1. V$_3$Mo in Fm$\bar{3}$m, No. 225, (110) face, 8.5 Å film: MACE-MPA-0 (machine-learned potential) surface energy 2.62 J/m²
2. PtCu in I4$_1$/amd, No. 141, (001) face, 3.8 Å film: DFT-HSE06 (remark: doubtful: it includes the strain energy of another functional's geometry) surface energy 1.85 J/m²
3. Nb2W in I4/mmm, (001) surface, 9.7 Å film: r²SCAN+SOC surface energy 2.66 J/m²
4. YbAl$_3$ in Pm$\bar{3}$m, No. 221, (311) face, 7.6 Å film: DFT-HSE06 (remark: doubtful: it includes the strain energy of another functional's geometry) surface energy 1.12 J/m²
5. Rh$_2$Pd$_3$ in R$\bar{3}$m, No. 166, (0001) face, 11.1 Å film: optB88-vdW (remark: doubtful: it includes the strain energy of another functional's geometry) surface energy 2.57 J/m²
6. CrNiN$_2$ in I$\bar{4}$2d, No. 122, (110) face, 4.5 Å film: DFT-PBEsol surface energy 1.62 J/m²
7. Sc2SiSe in R-3m, (11-20) surface, 11.3 Å film: DFT-r2SCAN surface energy 1.36 J/m²
8. Cs$_2$AuBr$_7$ in I4/mmm, No. 139, (100) face, 15.9 Å film: DFT-PBEsol surface energy 0.10 J/m²
9. LaAu$_2$GaSi in P4/nmm, No. 129, (100) face, 8.7 Å film: BLYP (remark: doubtful: it includes the strain energy of another functional's geometry) surface energy 0.72 J/m²
10. CaAuZn3 in Cmcm, (110) surface, 10.2 Å film: DFT (LDA) (remark: doubtful: it includes the strain energy of another functional's geometry) surface energy 1.21 J/m²
11. CaAg$_2$TeSe$_4$ in Imma, No. 74, (110) face, 14.1 Å film: DFT (LDA) (remark: doubtful: it includes the strain energy of another functional's geometry) surface energy 0.45 J/m²
12. Y$_2$InP in R$\bar{3}$m, No. 166, (11$\bar{2}$0) face, 5.8 Å film: SevenNet-0 (machine-learned potential) surface energy 0.99 J/m²